Compound, System, Method, Nearest-neighbor Sc-Rh distance (shortest) [Å], net atomic charge of the Sc solute from Bader analysis [e], "Increase in normal expansion over the pure, solute-free grain boundary [Å]"
Sc at the Σ5 (210)[001] symmetric tilt grain boundary in fcc Rh, "substituting for Rh, 1.24 solute atoms per nm²", r²SCAN, 2.82, 1.63, 0.05